La3Rh2NiSn3 in P-62m
functional: PBEsol
remark: without LO-TO splitting
top zone-centre optical mode: 193 cm^-1

FeIr3 in Pm-3m, No. 221, gallium atom occupying an iron lattice site (Ga_Fe), substituted fraction x = 1/8
functional: TM
remark: doubtful
mean density of states in a window of roughly ±0.4 eV centred on EF: 1.047 states/eV per atom
total magnetic moment per cell: 20.98 μB
largest on-site spin moment: 2.767 μB

CoNi4Cu5 in C2/m, (100) surface, 18.6 Å film
functional: r2SCAN
surface formation energy: 2.1 J m⁻²

Ag2In2SiS6 in Cc, Ga substituting for Si, 1 in 4
functional: r2SCAN
a-axis length: 12.35 Å
cell parameter along the b axis: 7.142 Å
lattice constant c: 12.27 Å
average nearest-neighbor distance at the 4-coordinate dopant site: 2.250 Å
ΔV_atom/V_atom: 0.079 %

ordered GaAs0.8Sb0.2 in I-4m2, No. 119, (100) facet, film 4.1 angstroms in thickness
functional: HISS
E_vac − E_CBM: 3.5 eV

CdAl4P4S in Cm, No. 8
functional: r2SCAN+D4
photon energy at which the absorption coefficient reaches 10 μm⁻¹: 3.686 eV
optical reflectivity at a wavelength of 589 nm: 23.69 %
real refractive index (589 nm): 2.897
Im(ñ) at 589 nm: 0.000
real refractive index (193 nm): 1.802
Im(ñ) at 193 nm: 2.723

Ag4Al3GaTe8 in Cm, No. 8
functional: PET-OMat-S (machine-learned potential)
compression modulus: 38 GPa

Ba2Sr6Ca in C2/m
functional: HSEsol
mean density of states in a window of roughly ±0.2 eV centred on EF: 1.092 states/eV per atom

Fe2CoPtB2 in Fmm2, No. 42, neutral boron vacancy (V_B), 36-atom supercell, elemental reference states
functional: r2SCAN
remark: doubtful
formation enthalpy: 0.4 eV

Fe2Ni5 in C2/c, No. 15, (100) facet, film 10.9 angstroms in thickness
functional: r2SCAN
mean nearest-neighbor separation: 2.399 Å
distance between the top and bottom atomic planes of the slab: 10.07 Å
smallest interatomic separation: 2.365 Å

Rb2InBiBrCl5 in P1, No. 1
functional: HLE16
hole effective mass (harmonic mean over directions): 0.514 m_e

CsKMg2SbAs in Imm2, No. 44
functional: BEEF-vdW
CBM effective mass: 0.14 m_e